Computed values

1. Fr$_{5}$HF$_{4}$ [I4/m]: DFT (PBEsol) lowest zone-center optical phonon frequency (negative if imaginary) 37.36 cm^-1
2. HfTiGe [P-62m]: DFT (PBEsol) lowest zone-center optical phonon frequency (negative if imaginary) 108.1 cm^-1
3. FeCoPd$_{4}$ [P4/mmm]: DFT (PBEsol) lowest zone-center optical phonon frequency (negative if imaginary) 84.17 cm^-1
4. LaRhGa$_{3}$ [I4mm]: DFT (PBEsol) lowest zone-center optical phonon frequency (negative if imaginary) 68.41 cm^-1
5. AlPSe$_{3}$ [R3]: PET-OMAD-S+D3(BJ) (machine-learned potential) lowest zone-center optical phonon frequency (negative if imaginary) 83.85 cm^-1
6. KSrBi [P6$_{3}$/mmc]: DFT (PBEsol) lowest zone-center optical phonon frequency (negative if imaginary) 53.23 cm^-1
7. AgCd$_{2}$GaS$_{4}$ [I-42m]: PET-OMAD-S (machine-learned potential) lowest zone-center optical phonon frequency (negative if imaginary) 47.04 cm^-1
8. TiSi$_{3}$C$_{4}$ [Cm]: DFT (PBEsol) lowest zone-center optical phonon frequency (negative if imaginary) 196.5 cm^-1
9. Zr$_{3}$NbBi [C2/m]: SevenNet-0 (machine-learned potential) (remark: doubtful: it relaxed to a cell whose proportions differ from the given one's by over 8%) lowest zone-center optical phonon frequency (negative if imaginary) 38.38 cm^-1
10. Ta$_{3}$WMo$_{2}$ [P4/mmm]: EAM (force field) lowest zone-center optical phonon frequency (negative if imaginary) 79.91 cm^-1
11. ScMo$_{5}$ [Cmmm]: DFT (PBEsol) lowest zone-center optical phonon frequency (negative if imaginary) 179.1 cm^-1
12. Fe5Co3Pt2 [P4/mmm]: r2SCAN meta-GGA lowest zone-center optical phonon frequency (negative if imaginary) 55.55 cm^-1
13. Ti$_{2}$CuAl$_{4}$ [R3m]: EAM (force field) lowest zone-center optical phonon frequency (negative if imaginary) 40.09 cm^-1
14. TlIn$_{4}$I$_{5}$ [Immm]: MACE-MPA-0 (machine-learned potential) lowest zone-center optical phonon frequency (negative if imaginary) 15.66 cm^-1
15. NbAu$_{2}$ [I4/mmm]: rVV10+SOC lowest zone-center optical phonon frequency (negative if imaginary) 76.01 cm^-1
16. Hf2Ni4ZnAl [P-3m1]: DFT (PBEsol) lowest zone-center optical phonon frequency (negative if imaginary) 95.20 cm^-1
17. Pd$_{2}$P [Fm-3m]: PET-OMat-S (machine-learned potential) lowest zone-center optical phonon frequency (negative if imaginary) 155.4 cm^-1
18. SrScAgSSe2 [Cmcm]: DFT (PBEsol) lowest zone-center optical phonon frequency (negative if imaginary) 41.06 cm^-1
19. Nb$_{5}$Mn$_{4}$Ru [P4/mmm]: MACE-MPA-0 (machine-learned potential) lowest zone-center optical phonon frequency (negative if imaginary) 54.41 cm^-1
20. orthorhombic RbLi2F3 [Immm]: SevenNet-l3i5 (machine-learned potential) lowest zone-center optical phonon frequency (negative if imaginary) 85.48 cm^-1
21. PtAg$_{8}$ [I4/mmm]: DFT (PBEsol) lowest zone-center optical phonon frequency (negative if imaginary) 94.79 cm^-1
22. K5AuI4 [I4/mmm]: DFT (PBEsol) lowest zone-center optical phonon frequency (negative if imaginary) 15.06 cm^-1
23. FeCoPt$_{2}$ [Pmmm]: EAM (force field) lowest zone-center optical phonon frequency (negative if imaginary) 70.32 cm^-1
24. Mn2Co4Ga2C [I4/mmm]: DFT (PBEsol) lowest zone-center optical phonon frequency (negative if imaginary) 101.3 cm^-1